First-principles data

SrZnO2 (strontium zinc oxide) (R-3m, rhombohedral), (11-20) surface plane, 7.6 Å thick by vdW-DF-cx -> surface energy σ 0.81 J/m2
BaZrP2 (R-3m, rhombohedral), (11-20) surface plane, 3.9 Å thick by r2SCAN -> theoretical smallest valence-to-conduction band gap at the same k-point 1.365 eV
HfRh2Zn (P4/mmm, tetragonal), neutral interstitial carbon (C_i), 32-atom simulation cell by r2SCAN -> DOS within ~0.4 eV of E_F 0.270 states/eV per atom
BaSO4 (barium sulfate) (Pnma, orthorhombic), (001) surface plane, 3.6 Å thick by HSE12 -> theoretical band gap E_g 6.40 eV
Cd3Zn4S7 (Cm, monoclinic) by OFR2 -> theoretical max. energy gap near E_F 1.563 eV, theoretical HOMO-LUMO gap 1.563 eV
SnCdSe2 (R3m, rhombohedral) by r2SCAN+D3(BJ) (remark: doubtful: two programs disagree under rev-vdW-DF2) -> average volume per atom 30.1 Å3/atom
Ru5Rh4Pt (Pm, monoclinic), neutral interstitial oxygen (O_i), 40-atom simulation cell by r2SCAN -> DOS within ~0.4 eV of E_F 1.137 states/eV per atom
Ba2Sr3Pd (Immm, orthorhombic) by PBEsol -> DOS within ~0.2 eV of E_F 0.989 states/eV per atom
Al2Se3 (aluminum selenide) (Imm2, orthorhombic), (110) surface plane, 10.9 Å thick by HSE03 -> CBM depth below vacuum 3.94 eV
Cu2TiTe3 (P2_1/m, monoclinic) by r2SCAN+D3(BJ) -> ΔH_f -0.45 eV atom⁻¹
TiMo4S8Se2, iron-for-molybdenum substitution (FeMo) (site 2 of 4) in a sheet, sublattice concentration 1/8 by PBEsol -> cell parameter a 3.188 Å, unit cell dimension b 13.82 Å, thickness between the outermost atoms 3.326 Å, ⟨d_NN⟩ (dopant site, 6-fold coordination) 2.273 Å, relative variation of the area per atom -0.951 %
Zr10Ga3Bi3 (P-62m, hexagonal), neutral gallium on the zirconium site (GaZr) (next to 3 Bi, 2 Ga and 10 Zr), vs. pure elements, 32 atoms/cell by TM (remark: doubtful: it includes the strain energy of another functional's geometry) -> ΔE_f 0.83 eV
Nb6CN2 (P-31m) by vdW-DF3-opt2 -> DOS within ~0.2 eV of E_F 0.370 states/eV per atom
Zr12PdIn3 (P4/mmm, tetragonal), titanium-for-zirconium substitution (TiZr) (site 3 of 5), with 8.33% titanium by r2SCAN+SOC -> DOS within ~0.4 eV of E_F 1.010 states/eV per atom
Pt2BiSe3 (R-3m, rhombohedral), neutral platinum vacancy defect (VPt) (6-fold site), 48-atom simulation cell by r2SCAN+D3(BJ) -> average outward displacement of the defect's nearest neighbors 0.409 Å, maximum atomic displacement in the host lattice 1.327 Å
ordered Zr0.5Ti0.5Te2 (P2/m, monoclinic), sodium-for-zirconium substitution (NaZr), sublattice concentration 1/4 by r2SCAN+rVV10 -> DOS within ~0.4 eV of E_F 0.371 states/eV per atom
W5RuPt4 (P4/mmm, tetragonal), (101) surface plane, 10.8 Å thick by r2SCAN+SOC -> DOS within ~0.2 eV of E_F 0.853 states/eV per atom
PuRh3 (Pm-3m, cubic), (111) surface plane, 4.5 Å thick by HISS (remark: doubtful: it includes the strain energy of another functional's geometry) -> surface energy σ 1.02 J/m2
ScZrZn2 (P4/mmm, tetragonal), (110) surface plane, 4.6 Å thick by HSE06 -> vacuum work function 3.60 eV
RhCo2Pt (I-4m2), (100) surface, 3.7 Å film by r2SCAN -> surface energy σ 2.16 J/m2
TaMnPt2 (P4/mmm), Hf substituting for Ta, 1 in 8 by optB86b-vdW (remark: doubtful: it includes the strain energy of another functional's geometry) -> substitution energy -1.03 eV
Ti3Pt2NiGe3 (Imm2), (010) surface, 12.3 Å film by vdW-DF3-opt1 -> vacuum work function 4.46 eV
ZrNi2Ge3 (I4/mmm), Si substituting for Ge (7-fold site), 1 in 12 by LDA (remark: doubtful: it includes the strain energy of another functional's geometry) -> substitution energy -0.37 eV
La2Cu2O5 (Pbam), (010) surface, 20.8 Å film by HSE06 -> DOS within ~0.2 eV of E_F 0.197 states/eV per atom
ScGe3 (Cmcm, orthorhombic), (001) surface plane, 3.8 Å thick by r2SCAN -> DOS within ~0.2 eV of E_F 0.236 states/eV per atom
Mg2Cd2Te3Se (C2, monoclinic) by DSH -> theoretical band gap E_g 2.69 eV
Bi2Te3 (bismuth telluride), chlorine-for-tellurium substitution (ClTe) (site 2 of 3) in a sheet, sublattice concentration 1/18 by r2SCAN -> theoretical max. energy gap near E_F 1.244 eV, theoretical HOMO-LUMO gap 0.000 eV
V3SiC (Pnma, orthorhombic), neutral carbon vacancy defect (Va_C), vs. pure elements, 40 atoms/cell by HSE06 (remark: doubtful: it includes the strain energy of another functional's geometry) -> ΔE_f 2.13 eV
CoPt2Ni3 (P-3m1, trigonal), (10-10) surface plane, 4.6 Å thick by r2SCAN -> total magnetic moment per atom 0.93 μB per atom
TaCo6Si6 (P6/mmm), (10-11) surface, 3.6 Å film by r2SCAN -> surface energy σ 2.16 J/m2
SnHgS2 (P-3m1), (11-20) surface, 9.1 Å film by HSE06 -> surface energy σ 0.31 J/m2
ScSbSeTe2 (C2/m, monoclinic) by rVV10 -> bulk modulus B 31 GPa